Computed values

1. breakdown of AlH(CH₃)F already adsorbed on Al/Ru-terminated RuAl(110) into AlHF* and CH₃*: harmonic transition-state theory on RPBE//rev-vdW-DF2 (remark: only an estimate, as no saddle converged) log10 of the forward rate constant in s⁻¹ at 200 °C 10.7, log10 of the forward rate constant in s⁻¹ at 300 °C 11.0, log10 of the forward rate constant in s⁻¹ at 400 °C 11.2, 300 °C reverse rate constant per site at unit coverages, log10(k/s⁻¹) 10.7, log10 of the reactive uptake coefficient per gas-surface collision at T = 300 °C 0.0
2. SiIOCH(CH₃)₂* dissociation into SiOCH(CH₃)₂* and I* on the Si-terminated C49-TiSi₂(021) surface (a < c < b): harmonic transition-state theory on r2SCAN+rVV10//rev-vdW-DF2 (remark: the same calculation in rev-vdW-DF2 missed its lab check on barriers; the surface itself rearranges; no saddle, as the path falls straight to the products) log10 of the forward rate constant in s⁻¹ at 200 °C 12.0, log10 of the forward rate constant in s⁻¹ at 300 °C 12.1, log10 of the forward rate constant in s⁻¹ at 400 °C 12.2, 300 °C reverse rate constant per site at unit coverages, log10(k/s⁻¹) 5.0
3. H₂O(ad) → OH(ad) + H(ad) on EtCp/Rh(211) (EtCp precoverage 1.7 × 10¹⁴ cm⁻²), in-plane cell area 1.78 nm²: harmonic transition-state theory on RPBE//rev-vdW-DF2 log10 of the forward rate constant in s⁻¹ at 200 °C 4.8, log10 of the forward rate constant in s⁻¹ at 300 °C 6.1, log10 of the forward rate constant in s⁻¹ at 400 °C 7.1, 300 °C reverse rate constant per site at unit coverages, log10(k/s⁻¹) 2.8
4. Si₃H₈* → SiH₃SiH₂SiH₂* + H* on Ru/Si-terminated CsCl-type RuSi(110) with 7.2 Cl/nm² preadsorbed, in-plane cell area 0.97 nm²: harmonic transition-state theory on RPBE//rev-vdW-DF2 (remark: the surface itself rearranges; the layer rearranges into a higher form than its reference, and a lower one may exist; it may split as it lands; the barrier may be too high, as the path starts above the reactants' lowest state; the saddle has no imaginary mode on a rigid slab; the saddle is mainly another motion than the bond's breaking) log10 of the forward rate constant in s⁻¹ at 200 °C -2.4, log10 of the forward rate constant in s⁻¹ at 300 °C 0.2, log10 of the forward rate constant in s⁻¹ at 400 °C 2.0